Relaxed structures from a DFT study of Co on Ta's site in Ta2O5 (C2/c)

They can include metastable forms and reference structures, such as a clean host or a free molecule. Learned potentials proposed many of the starting structures, and made any amorphous part.

A periodic cell (CoO50Ta19, charge +6), relaxed in HSE06 with forces of up to 0.23 eV/Å left:
70
Lattice="6.4114 -7.3006 0.0282 -7.7548 -2.4335 5.341 -5.068 -7.3006 -5.3974" pbc="T T T"
Ta -0.87 -13.584 -4.031
Ta -3.571 -10.91 -4.034
O -5.408 -6.904 -3.793
O -1.745 -10.071 -3.386
O -1.81 -14.993 -3.269
Co -4.035 -6.082 -3.243
O -4.261 -9.501 -2.878
O 1.961 -11.84 -2.838
O -0.769 -12.39 -2.643
O -7.203 -10.044 -2.579
O -0.851 -7.594 -2.578
O -3.26 -11.822 -2.122
O 3.177 -9.428 -1.989
O -3.435 -6.935 -1.904
O -6.091 -12.693 -1.461
Ta -1.333 -10.861 -1.5
Ta -4.227 -13.19 -1.357
Ta -7.906 -8.593 -1.422
Ta -1.329 -6.102 -1.398
O 0.398 -10.203 -1.325
O -6.141 -7.954 -1.266
Ta 2.207 -6.067 -1.257
O 0.412 -5.404 -1.335
Ta -4.378 -8.709 -1.233
Ta 2.183 -10.885 -1.06
O -2.611 -14.325 -0.691
O -8.849 -11.888 -0.725
O -2.46 -9.419 -0.724
O -2.406 -4.516 -0.741
O 4.104 -6.886 -0.64
O -4.974 -10.173 -0.167
O -4.956 -5.194 -0.229
O 1.526 -2.532 -0.107
O -7.204 -14.553 0.025
O 1.564 -7.494 -0.048
O -1.466 -11.899 0.058
O -8.112 -9.564 0.139
O -1.434 -7.053 0.135
O -1.392 -2.069 0.141
O -6.029 -14.657 0.186
O -4.028 -12.642 0.614
O -3.969 -7.742 0.632
O 2.689 -5.122 0.628
O -3.941 -2.767 0.653
O -10.364 -8.561 1.113
Ta -8.521 -6.006 1.081
Ta -2.12 -8.549 1.213
O -6.831 -6.909 1.188
Ta -1.965 -3.549 1.171
Ta -8.343 -11.085 1.264
O -0.356 -9.272 1.276
Ta -5.083 -6.266 1.255
O -0.252 -4.353 1.265
O -6.668 -11.794 1.391
Ta -4.905 -11.001 1.502
Ta 1.343 -8.507 1.468
O -3.088 -5.167 1.846
O -9.608 -7.746 1.924
O -3.105 -10.126 1.978
O -5.686 -4.697 2.331
O -5.601 -9.505 2.538
O 0.723 -7.115 2.654
O -8.55 -5.195 2.737
O -2.138 -7.583 2.793
O -4.591 -6.93 3.258
O -4.649 -2.175 3.31
Ta -2.796 -5.884 3.52
Ta -5.605 -3.77 3.842
Ta -2.683 -10.936 3.865
O -0.929 -10.268 3.944

A periodic cell (CoO50Ta19, charge +6, net moment 2 μB), relaxed in HSE06 with forces of up to 0.55 eV/Å left:
70
Lattice="6.4114 -7.3006 0.0282 -7.7548 -2.4335 5.341 -5.068 -7.3006 -5.3974" pbc="T T T"
Ta -0.98 -13.602 -4.07
Ta -3.584 -10.885 -4.045
O -5.589 -6.92 -4.014
O -1.733 -10.064 -3.404
O -1.844 -15.024 -3.252
Co -4.217 -6.278 -3.159
O -4.25 -9.471 -2.881
O -0.776 -12.406 -2.664
O 2.032 -11.922 -2.74
O -7.184 -10.043 -2.562
O -0.874 -7.578 -2.621
O -3.248 -11.799 -2.14
O 3.192 -9.452 -1.986
O -3.333 -7.037 -1.832
O -6.064 -12.716 -1.454
Ta -1.294 -10.86 -1.549
Ta -4.179 -13.18 -1.364
Ta -7.868 -8.573 -1.414
O 0.36 -5.438 -1.372
O 0.423 -10.192 -1.34
O -6.087 -7.957 -1.269
Ta -1.392 -6.162 -1.347
Ta 2.155 -6.061 -1.287
Ta -4.323 -8.751 -1.195
Ta 2.201 -10.884 -1.047
O -2.543 -14.278 -0.716
O -8.837 -11.885 -0.737
O -2.425 -9.447 -0.7
O 4.038 -6.904 -0.672
O -2.394 -4.537 -0.708
O -4.946 -10.228 -0.167
O -4.946 -5.203 -0.226
O 1.529 -2.486 -0.103
O -1.397 -11.857 0.047
O 1.55 -7.488 -0.034
O -6.165 -14.563 0.128
O -7.347 -14.403 0.088
O -8.125 -9.548 0.134
O -1.383 -2.082 0.138
O -1.38 -7.074 0.198
O -3.989 -12.665 0.626
O 2.616 -5.098 0.588
O -3.95 -7.766 0.663
O -3.926 -2.764 0.678
O -10.363 -8.338 1.08
Ta -8.456 -5.929 1.07
Ta -8.329 -11.088 1.238
Ta -2.104 -8.576 1.249
O -6.815 -6.92 1.194
Ta -1.962 -3.538 1.183
O -0.347 -9.308 1.314
Ta -5.067 -6.28 1.262
O -0.249 -4.346 1.265
O -6.66 -11.807 1.385
Ta -4.9 -11.022 1.518
Ta 1.342 -8.515 1.474
O -3.082 -5.174 1.847
O -9.569 -7.712 1.858
O -3.111 -10.134 1.991
O -5.677 -4.699 2.323
O -5.627 -9.526 2.52
O 0.733 -7.114 2.669
O -8.524 -5.157 2.738
O -2.138 -7.596 2.818
O -4.599 -6.932 3.253
O -4.638 -2.167 3.327
Ta -2.783 -5.886 3.511
Ta -5.602 -3.754 3.829
Ta -2.677 -10.904 3.887
O -0.926 -10.246 3.945

A periodic cell (CoO50Ta19, charge +5, net moment 3 μB), relaxed in HSE06 with forces of up to 0.15 eV/Å left:
70
Lattice="6.4114 -7.3006 0.0282 -7.7548 -2.4335 5.341 -5.068 -7.3006 -5.3974" pbc="T T T"
Ta -1.105 -13.265 -4.169
O 1.419 -13.419 -3.932
Ta -3.652 -10.765 -3.932
Co -3.083 -6.119 -3.872
O 1.883 -12.335 -3.491
O -1.785 -10.077 -3.384
O -1.797 -14.935 -3.275
O -4.324 -9.33 -2.897
O -0.806 -12.427 -2.577
O -7.133 -10.135 -2.568
O -0.75 -7.609 -2.56
O -3.252 -6.883 -2.109
O -3.319 -11.747 -2.031
O 3.126 -9.484 -2.019
Ta -7.78 -8.719 -1.599
Ta -1.405 -10.886 -1.458
O 0.388 -10.279 -1.381
O -6.095 -7.836 -1.388
Ta -1.426 -6.182 -1.405
O 0.307 -5.379 -1.366
Ta -4.381 -13.119 -1.268
O -6.167 -12.697 -1.317
Ta 2.037 -6.095 -1.312
Ta -4.312 -8.46 -1.24
Ta 2.16 -10.76 -0.919
O -8.932 -11.833 -0.718
O -2.441 -9.387 -0.709
O -2.482 -4.538 -0.656
O 3.946 -6.978 -0.611
O -2.819 -14.51 -0.482
O -4.955 -5.177 -0.27
O -4.143 -14.997 -0.217
O -4.931 -10.015 -0.193
O 1.443 -2.648 -0.152
O 1.461 -7.531 -0.074
O -1.504 -11.968 0.049
O -7.919 -14.368 0.09
O -7.961 -9.516 0.088
O -1.451 -7.049 0.191
O -1.487 -2.208 0.175
O -3.96 -7.642 0.618
O -3.991 -12.546 0.656
O -10.32 -10.028 0.681
O 2.366 -5.177 0.722
O -4.016 -2.734 0.711
Ta -8.373 -11.039 1.221
Ta -1.996 -3.814 1.198
O -6.67 -11.738 1.324
Ta -2.118 -8.561 1.272
O -6.768 -6.798 1.257
Ta -4.987 -6.106 1.322
Ta -8.48 -6.001 1.271
Ta -4.914 -10.932 1.415
O -0.352 -9.237 1.38
O -0.269 -4.423 1.384
Ta 1.33 -8.376 1.56
O -3.148 -10.102 2.029
O -3.169 -5.222 1.972
O -9.518 -7.606 2.076
O -5.708 -4.598 2.412
O -5.691 -9.5 2.499
O 0.717 -6.959 2.641
O -2.161 -7.585 2.82
O -8.501 -5.111 2.831
O -4.686 -6.974 3.323
O -4.623 -2.134 3.298
Ta -2.9 -6.127 3.902
Ta -2.773 -10.923 4.002
Ta -5.649 -3.69 3.957
O -1.014 -10.249 4.112

A periodic cell (CoO50Ta19, charge +4), relaxed in HSE06 with forces of up to 0.31 eV/Å left:
70
Lattice="6.4114 -7.3006 0.0282 -7.7548 -2.4335 5.341 -5.068 -7.3006 -5.3974" pbc="T T T"
Ta -1.002 -13.267 -4.156
O 1.387 -13.475 -3.863
Ta -3.632 -10.798 -3.936
Co -3.131 -6.168 -3.921
O 1.957 -12.406 -3.356
O -1.787 -10.083 -3.366
O -1.778 -14.921 -3.296
O -4.339 -9.397 -2.866
O -0.802 -12.423 -2.562
O -7.131 -10.127 -2.594
O -0.724 -7.593 -2.556
O -3.227 -6.946 -2.127
O -3.311 -11.769 -2.023
O 3.111 -9.481 -2.027
Ta -7.774 -8.719 -1.604
Ta -1.424 -10.891 -1.44
O 0.372 -10.28 -1.373
O -6.09 -7.82 -1.416
Ta -1.433 -6.161 -1.433
O 0.313 -5.374 -1.357
Ta -4.389 -13.136 -1.269
O -6.164 -12.672 -1.338
Ta -4.303 -8.438 -1.268
Ta 2.049 -6.086 -1.279
Ta 2.145 -10.775 -0.948
O -8.924 -11.831 -0.713
O -2.448 -9.388 -0.703
O -2.492 -4.54 -0.678
O 3.962 -6.974 -0.616
O -2.867 -14.525 -0.494
O -4.207 -14.995 -0.238
O -4.931 -9.994 -0.182
O -4.97 -5.173 -0.241
O 1.463 -7.53 -0.081
O 1.436 -2.662 -0.143
O -1.527 -11.992 0.048
O -7.889 -14.337 0.085
O -7.873 -9.511 0.07
O -1.472 -7.039 0.159
O -1.492 -2.212 0.152
O -3.973 -7.633 0.63
O -4.008 -12.539 0.657
O -10.28 -10.044 0.667
O 2.431 -5.185 0.731
O -4.021 -2.74 0.68
Ta -8.436 -11 1.216
Ta -1.997 -3.81 1.18
O -6.702 -11.695 1.305
Ta -2.139 -8.543 1.269
O -6.781 -6.784 1.267
Ta -8.52 -6.034 1.278
Ta -4.952 -10.922 1.404
O -0.357 -9.21 1.368
Ta -5.005 -6.092 1.355
O -0.27 -4.43 1.362
Ta 1.335 -8.376 1.553
O -3.142 -10.095 2.027
O -9.528 -7.631 2.032
O -3.159 -5.214 1.963
O -5.666 -9.486 2.526
O -5.671 -4.594 2.489
O 0.718 -6.949 2.615
O -2.153 -7.57 2.816
O -8.515 -5.12 2.823
O -4.673 -6.967 3.334
O -4.612 -2.118 3.281
Ta -2.896 -6.101 3.899
Ta -2.784 -10.918 3.98
Ta -5.645 -3.642 4.035
O -1.025 -10.241 4.116

A periodic cell (CoO50Ta19, charge +4, net moment 2 μB), relaxed in HSE06 with forces of up to 0.73 eV/Å left:
70
Lattice="6.4114 -7.3006 0.0282 -7.7548 -2.4335 5.341 -5.068 -7.3006 -5.3974" pbc="T T T"
Ta -1.079 -13.265 -4.158
O 1.407 -13.45 -3.912
Ta -3.645 -10.765 -3.935
Co -3.048 -6.178 -3.938
O 1.91 -12.397 -3.398
O -1.789 -10.089 -3.374
O -1.789 -14.923 -3.3
O -4.346 -9.376 -2.867
O -0.8 -12.425 -2.567
O -7.119 -10.127 -2.592
O -0.745 -7.591 -2.562
O -3.227 -6.936 -2.128
O -3.316 -11.763 -2.026
O 3.105 -9.483 -2.029
Ta -7.762 -8.721 -1.592
Ta -1.419 -10.882 -1.457
O 0.377 -10.275 -1.372
O -6.08 -7.801 -1.431
Ta -1.442 -6.17 -1.414
O 0.299 -5.377 -1.361
Ta -4.376 -13.13 -1.266
O -6.158 -12.691 -1.323
Ta -4.303 -8.431 -1.251
Ta 2.031 -6.093 -1.295
Ta 2.147 -10.761 -0.924
O -8.915 -11.843 -0.717
O -2.441 -9.387 -0.704
O -2.497 -4.537 -0.674
O 3.941 -6.976 -0.615
O -2.819 -14.514 -0.503
O -4.151 -15.012 -0.24
O -4.931 -9.995 -0.183
O -4.967 -5.162 -0.237
O 1.422 -2.682 -0.167
O 1.455 -7.533 -0.077
O -1.522 -11.982 0.04
O -7.891 -14.377 0.086
O -7.818 -9.504 0.071
O -1.497 -2.216 0.149
O -1.47 -7.042 0.177
O -10.302 -10.118 0.64
O -3.973 -7.628 0.634
O -4.005 -12.547 0.657
O 2.383 -5.178 0.724
O -4.019 -2.733 0.704
Ta -8.456 -10.976 1.196
Ta -1.991 -3.815 1.191
O -6.717 -11.703 1.299
Ta -2.145 -8.557 1.274
O -6.77 -6.773 1.276
Ta -8.499 -6.013 1.272
Ta -4.972 -10.937 1.399
O -0.362 -9.22 1.377
Ta -4.996 -6.07 1.37
O -0.269 -4.433 1.372
Ta 1.329 -8.381 1.56
O -3.155 -10.099 2.032
O -9.514 -7.62 2.038
O -3.145 -5.225 1.972
O -5.684 -9.496 2.515
O -5.65 -4.587 2.501
O 0.717 -6.955 2.628
O -2.153 -7.581 2.82
O -8.512 -5.108 2.823
O -4.674 -6.978 3.338
O -4.599 -2.111 3.289
Ta -2.894 -6.117 3.912
Ta -2.788 -10.913 3.982
O -1.031 -10.231 4.122
Ta -5.647 -3.626 4.06

A periodic cell (CoO50Ta19, charge +3, net moment 5 μB), relaxed in HSE06:
70
Lattice="6.4114 -7.3006 0.0282 -7.7548 -2.4335 5.341 -5.068 -7.3006 -5.3974" pbc="T T T"
O 1.6 -13.663 -4.839
Ta -1.17 -13.217 -4.172
O -5.532 -7.052 -4.196
Ta -3.711 -10.722 -3.954
Co -3.142 -6.079 -3.561
O -1.799 -14.904 -3.367
O -1.785 -10.008 -3.379
O 2.314 -12.067 -2.881
O -4.315 -9.298 -2.862
O -0.804 -12.407 -2.586
O -7.2 -9.957 -2.595
O -0.703 -7.572 -2.507
O -3.289 -11.713 -2.105
O 3.152 -9.439 -2.05
O -3.18 -6.963 -1.885
Ta -1.356 -10.83 -1.468
Ta -7.838 -8.501 -1.488
Ta -4.151 -13.19 -1.385
O 0.443 -10.296 -1.401
O -6.07 -7.781 -1.36
Ta 2.136 -6.099 -1.379
O -6.022 -12.837 -1.265
Ta 2.217 -11.005 -1.277
Ta -1.317 -6.103 -1.324
O 0.402 -5.333 -1.319
Ta -4.299 -8.462 -1.19
O -2.614 -14.308 -0.669
O -8.888 -11.781 -0.706
O -2.409 -9.368 -0.685
O 3.935 -6.932 -0.681
O -2.396 -4.532 -0.675
O -4.912 -10.05 -0.209
O -4.894 -5.167 -0.193
O 1.479 -7.522 -0.129
O 1.447 -2.54 -0.135
O -1.49 -11.906 0.026
O -7.9 -14.353 0.114
O -7.868 -9.443 0.093
O -1.451 -2.138 0.103
O -1.386 -7.025 0.242
O -4 -12.616 0.617
O -3.946 -2.775 0.597
O -3.929 -7.655 0.681
O 2.319 -5.115 0.697
O -10.341 -9.797 0.796
Ta -8.439 -10.93 1.24
Ta -8.459 -6.06 1.18
Ta -2.124 -3.636 1.233
O -6.725 -11.671 1.301
O -0.309 -9.246 1.321
Ta -2.077 -8.545 1.289
O -6.702 -6.76 1.273
Ta -4.924 -11.008 1.365
Ta 1.443 -8.52 1.399
Ta -4.919 -6.094 1.392
O -0.339 -4.276 1.376
O -3.154 -10.09 1.961
O -3.11 -5.186 2.027
O -9.35 -7.63 2.059
O -5.658 -9.491 2.435
O -5.637 -4.566 2.452
O 0.786 -7.054 2.606
O -8.514 -5.097 2.725
O -2.139 -7.582 2.848
O -4.622 -6.947 3.338
O -4.617 -2.07 3.327
Ta -2.784 -10.938 3.896
O -1.005 -10.252 3.947
Ta -2.77 -6.064 3.944
Ta -5.609 -3.619 3.969

A periodic cell (CoO50Ta19, charge +2, net moment 4 μB), relaxed in HSE06 with forces of up to 0.51 eV/Å left:
70
Lattice="6.4114 -7.3006 0.0282 -7.7548 -2.4335 5.341 -5.068 -7.3006 -5.3974" pbc="T T T"
O 0.967 -14.099 -4.173
Ta -1.066 -13.264 -4.163
Ta -3.691 -10.789 -3.968
Co -3.231 -6.154 -3.634
O -1.785 -14.915 -3.376
O -1.78 -10.033 -3.371
O -4.305 -9.365 -2.851
O 2.32 -12.061 -2.808
O -0.801 -12.41 -2.582
O -7.192 -9.972 -2.586
O -0.709 -7.572 -2.514
O -3.285 -11.739 -2.1
O 3.145 -9.425 -2.043
O -3.198 -6.985 -1.949
Ta -1.355 -10.841 -1.454
Ta -7.838 -8.509 -1.482
Ta -4.155 -13.202 -1.375
O 0.424 -10.286 -1.38
O -6.069 -7.785 -1.371
Ta -1.345 -6.088 -1.363
O -6.02 -12.827 -1.277
Ta 2.213 -11.013 -1.291
Ta 2.133 -6.09 -1.348
O 0.384 -5.336 -1.331
Ta -4.307 -8.48 -1.213
O -2.612 -14.319 -0.673
O -8.873 -11.787 -0.709
O -2.417 -9.375 -0.692
O 3.927 -6.941 -0.702
O -2.398 -4.527 -0.674
O -4.913 -10.041 -0.192
O -4.909 -5.145 -0.161
O 1.467 -7.526 -0.123
O 1.447 -2.59 -0.14
O -1.505 -11.927 0.035
O -7.925 -14.323 0.095
O -7.843 -9.445 0.089
O -1.448 -2.138 0.107
O -1.409 -7.025 0.192
O -5.956 -15.825 0.501
O -4.014 -12.621 0.624
O -3.939 -2.769 0.627
O -10.305 -9.938 0.735
O -3.94 -7.641 0.668
O 2.373 -5.152 0.693
Ta -8.489 -10.926 1.239
Ta -8.496 -6.084 1.197
Ta -2.126 -3.635 1.237
O -6.731 -11.66 1.289
O -0.324 -9.231 1.321
Ta -2.104 -8.537 1.277
O -6.721 -6.756 1.282
Ta -4.954 -11.008 1.384
Ta 1.437 -8.531 1.402
Ta -4.947 -6.077 1.414
O -0.338 -4.298 1.364
O -3.143 -10.085 1.966
O -9.407 -7.67 1.992
O -3.107 -5.185 2.016
O -5.654 -9.486 2.458
O -5.619 -4.565 2.515
O 0.79 -7.061 2.608
O -8.533 -5.107 2.734
O -2.139 -7.571 2.828
O -4.624 -6.952 3.337
O -4.614 -2.065 3.331
Ta -2.783 -10.925 3.908
Ta -2.775 -6.049 3.938
O -1.007 -10.244 3.974
Ta -5.617 -3.589 4.043

A periodic cell (CoO50Ta19, charge +1, net moment 3 μB), relaxed in HSE06 with forces of up to 0.19 eV/Å left:
70
Lattice="6.4114 -7.3006 0.0282 -7.7548 -2.4335 5.341 -5.068 -7.3006 -5.3974" pbc="T T T"
Ta -0.615 -13.435 -4.121
Ta -3.617 -10.961 -4.008
O -5.288 -6.698 -3.976
Co -3.558 -6.003 -3.742
O -1.791 -10.06 -3.379
O -1.759 -14.942 -3.344
O 2.15 -11.943 -2.798
O -4.299 -9.48 -2.838
O -0.802 -12.403 -2.592
O -7.209 -10.022 -2.576
O -0.769 -7.58 -2.573
O -3.315 -11.812 -2.066
O -3.312 -6.921 -2.087
O 3.149 -9.401 -1.999
Ta -1.389 -10.924 -1.46
Ta -7.866 -8.525 -1.498
Ta -1.431 -6.081 -1.478
O 0.341 -5.386 -1.367
Ta -4.231 -13.269 -1.306
O -6.063 -12.767 -1.325
Ta 2.156 -10.957 -1.259
O 0.363 -10.252 -1.342
Ta -4.289 -8.498 -1.316
O -6.106 -7.856 -1.338
Ta 2.127 -6.051 -1.224
O -2.577 -14.312 -0.669
O -8.89 -11.826 -0.71
O -2.465 -9.393 -0.724
O -2.448 -4.529 -0.688
O 3.979 -6.96 -0.635
O -4.954 -9.998 -0.158
O -4.952 -5.139 -0.158
O 1.46 -7.536 -0.1
O 1.456 -2.585 -0.092
O -4.965 -14.997 0.118
O -7.848 -14.351 0.078
O -1.501 -11.936 0.073
O -8.033 -9.48 0.097
O -1.479 -7.042 0.081
O -1.449 -2.165 0.13
O -3.983 -12.535 0.647
O -3.958 -7.648 0.635
O -3.952 -2.768 0.65
O -10.442 -9.952 0.708
O 2.448 -5.164 0.659
Ta -8.453 -11.014 1.231
Ta -2.105 -8.529 1.224
Ta -8.547 -6.108 1.213
Ta -2.119 -3.675 1.238
O -6.712 -11.667 1.324
O -0.325 -9.204 1.312
O -6.767 -6.792 1.279
O -0.333 -4.341 1.322
Ta -4.929 -10.923 1.415
Ta 1.452 -8.52 1.436
Ta -4.974 -6.133 1.372
O -3.116 -10.08 1.976
O -9.588 -7.655 1.965
O -3.142 -5.202 1.992
O -5.673 -4.622 2.488
O -5.609 -9.479 2.559
O 0.773 -7.079 2.636
O -2.138 -7.554 2.772
O -8.541 -5.14 2.763
O -4.63 -6.953 3.331
O -4.645 -2.117 3.333
Ta -2.79 -10.945 3.939
Ta -2.803 -6.078 3.919
O -1.015 -10.246 3.981
Ta -5.662 -3.646 4.002

A periodic cell (CoO50Ta19, net moment 2 μB), relaxed in HSE06 with forces of up to 0.16 eV/Å left:
70
Lattice="6.4114 -7.3006 0.0282 -7.7548 -2.4335 5.341 -5.068 -7.3006 -5.3974" pbc="T T T"
Ta -0.603 -13.449 -4.117
Ta -3.614 -10.959 -4.011
O -5.271 -6.721 -3.999
Co -3.519 -6.069 -3.781
O -1.756 -14.936 -3.376
O -1.804 -10.071 -3.374
O 2.17 -11.979 -2.818
O -4.296 -9.493 -2.824
O -0.79 -12.415 -2.586
O -7.195 -10.008 -2.598
O -0.772 -7.571 -2.556
O -3.31 -11.826 -2.052
O -3.295 -6.93 -2.084
O 3.125 -9.408 -2.014
Ta -1.395 -10.921 -1.473
Ta -7.849 -8.523 -1.496
Ta -1.437 -6.078 -1.464
O 0.364 -10.267 -1.356
O -6.086 -7.816 -1.383
O 0.34 -5.385 -1.356
Ta -4.229 -13.282 -1.296
O -6.056 -12.772 -1.31
Ta 2.15 -10.984 -1.287
Ta -4.292 -8.488 -1.306
Ta 2.124 -6.052 -1.209
O -2.569 -14.315 -0.666
O -8.877 -11.833 -0.715
O -2.457 -9.391 -0.72
O -2.451 -4.526 -0.695
O 3.979 -6.959 -0.637
O -4.956 -9.98 -0.151
O 1.458 -7.538 -0.093
O -4.959 -5.124 -0.141
O 1.428 -2.678 -0.144
O -4.948 -15.026 0.084
O -7.843 -14.358 0.082
O -1.508 -11.936 0.069
O -7.858 -9.455 0.077
O -1.484 -7.034 0.089
O -1.462 -2.168 0.106
O -10.371 -10.049 0.638
O -3.966 -7.623 0.648
O -3.961 -2.774 0.636
O -4 -12.53 0.654
O 2.458 -5.178 0.677
Ta -8.596 -10.917 1.199
Ta -2.137 -8.53 1.235
Ta -8.559 -6.107 1.209
Ta -2.116 -3.672 1.229
O -6.782 -11.61 1.291
O -0.339 -9.188 1.315
O -6.769 -6.762 1.298
O -0.339 -4.345 1.334
Ta -5.02 -10.943 1.406
Ta 1.451 -8.536 1.44
Ta -4.987 -6.073 1.424
O -3.132 -10.072 1.981
O -9.568 -7.674 1.952
O -3.122 -5.199 1.997
O -5.613 -9.477 2.575
O 0.775 -7.081 2.639
O -5.623 -4.599 2.57
O -2.137 -7.55 2.779
O -8.553 -5.14 2.76
O -4.621 -6.959 3.348
O -4.622 -2.098 3.332
Ta -2.812 -10.941 3.914
Ta -2.803 -6.072 3.937
O -1.034 -10.241 3.992
Ta -5.672 -3.579 4.126

A periodic cell (CoO50Ta19, charge -1, net moment 5 μB), relaxed in HSE06 with forces of up to 0.29 eV/Å left:
70
Lattice="6.4114 -7.3006 0.0282 -7.7548 -2.4335 5.341 -5.068 -7.3006 -5.3974" pbc="T T T"
Ta -0.681 -13.439 -4.125
Ta -3.616 -10.957 -3.987
O -5.373 -6.796 -4.029
Co -3.642 -6.12 -3.903
O -1.778 -14.937 -3.372
O -1.795 -10.073 -3.386
O 2.14 -11.898 -2.815
O -4.284 -9.477 -2.829
O -0.785 -12.419 -2.585
O -7.19 -9.997 -2.595
O -0.783 -7.571 -2.569
O -3.297 -11.823 -2.041
O 3.136 -9.391 -2.001
O -3.282 -6.966 -1.973
Ta -1.406 -10.936 -1.45
Ta -7.838 -8.511 -1.483
Ta -1.483 -6.086 -1.473
O -6.078 -7.813 -1.371
Ta -4.241 -13.318 -1.293
O -6.057 -12.745 -1.325
Ta 2.139 -10.974 -1.294
O 0.349 -10.253 -1.336
Ta -4.281 -8.485 -1.293
O 0.324 -5.402 -1.344
Ta 2.097 -6.052 -1.224
O -2.511 -14.291 -0.682
O -8.853 -11.844 -0.735
O -2.452 -9.399 -0.7
O -2.452 -4.516 -0.685
O 3.966 -6.958 -0.647
O -4.982 -14.933 -0.109
O -4.947 -9.988 -0.137
O 1.462 -7.555 -0.106
O -4.95 -5.125 -0.137
O 1.436 -2.701 -0.144
O -7.856 -14.353 0.088
O -1.483 -11.928 0.079
O -7.847 -9.455 0.079
O -1.464 -7.03 0.111
O -1.458 -2.169 0.106
O -10.333 -10.103 0.582
O -3.977 -12.523 0.663
O -3.963 -7.636 0.675
O 2.441 -5.191 0.678
O -3.949 -2.763 0.684
Ta -8.589 -10.932 1.195
Ta -2.128 -8.524 1.231
Ta -8.561 -6.123 1.239
Ta -2.119 -3.666 1.237
O -6.769 -11.618 1.288
O -0.337 -9.201 1.332
O -6.756 -6.761 1.307
O -0.338 -4.335 1.348
Ta -5.005 -10.954 1.412
Ta 1.45 -8.544 1.435
Ta -4.983 -6.076 1.422
O -3.129 -10.064 1.995
O -9.51 -7.629 1.989
O -3.107 -5.205 1.994
O -5.626 -9.478 2.565
O 0.785 -7.056 2.599
O -5.603 -4.603 2.562
O -2.126 -7.561 2.791
O -8.532 -5.111 2.762
O -4.625 -2.087 3.341
O -4.621 -6.966 3.353
Ta -2.801 -10.93 3.919
Ta -2.792 -6.081 3.934
O -1.017 -10.245 4.007
Ta -5.654 -3.596 4.127

A periodic cell (CoO50Ta19, charge -3, net moment 3 μB), relaxed in HSE06 with forces of up to 0.15 eV/Å left:
70
Lattice="6.4114 -7.3006 0.0282 -7.7548 -2.4335 5.341 -5.068 -7.3006 -5.3974" pbc="T T T"
Ta -0.659 -13.458 -4.141
O -5.446 -6.843 -4.057
Ta -3.636 -11.016 -3.924
Co -3.576 -6.106 -3.879
O -1.779 -14.957 -3.37
O -1.79 -10.073 -3.394
O 2.115 -11.858 -2.799
O -4.297 -9.471 -2.826
O -0.764 -12.441 -2.57
O -7.177 -9.994 -2.601
O -0.777 -7.566 -2.571
O -3.271 -11.809 -2.057
O 3.136 -9.375 -2
O -3.264 -6.98 -1.931
Ta -1.464 -11.003 -1.475
Ta -7.849 -8.5 -1.474
Ta -1.499 -6.068 -1.482
O -6.096 -12.659 -1.383
O 0.305 -10.254 -1.36
O -6.076 -7.82 -1.359
Ta 2.089 -10.949 -1.298
Ta -4.279 -8.482 -1.293
O 0.323 -5.41 -1.339
Ta -4.374 -13.518 -1.172
Ta 2.093 -6.055 -1.222
O -2.418 -14.254 -0.684
O -8.839 -11.85 -0.744
O -2.462 -9.395 -0.691
O 3.958 -6.958 -0.666
O -2.46 -4.516 -0.688
O -4.969 -14.889 -0.226
O -4.951 -9.975 -0.129
O 1.469 -7.582 -0.129
O -4.958 -5.114 -0.128
O 1.448 -2.703 -0.095
O -7.872 -14.341 0.079
O -1.451 -11.891 0.121
O -7.83 -9.466 0.077
O -1.449 -7.024 0.111
O -1.46 -2.166 0.098
O -10.28 -10.157 0.567
O -3.953 -12.497 0.665
O -3.962 -7.625 0.684
O 2.403 -5.198 0.65
O -3.946 -2.757 0.698
Ta -8.583 -10.947 1.203
Ta -2.119 -8.52 1.209
Ta -8.544 -6.107 1.226
Ta -2.148 -3.648 1.232
O -6.749 -11.627 1.281
O -0.339 -9.2 1.337
O -6.745 -6.761 1.32
O -0.361 -4.332 1.323
Ta -4.997 -10.954 1.408
Ta -4.98 -6.063 1.435
Ta 1.444 -8.507 1.462
O -3.124 -10.056 1.992
O -9.444 -7.592 2.014
O -3.116 -5.203 1.987
O 0.799 -7.025 2.535
O -5.626 -9.475 2.555
O -5.598 -4.615 2.585
O -2.126 -7.556 2.776
O -8.522 -5.097 2.766
O -4.629 -6.975 3.343
O -4.615 -2.096 3.349
Ta -2.797 -10.93 3.911
Ta -2.776 -6.073 3.929
O -1.017 -10.249 4.002
Ta -5.664 -3.616 4.177
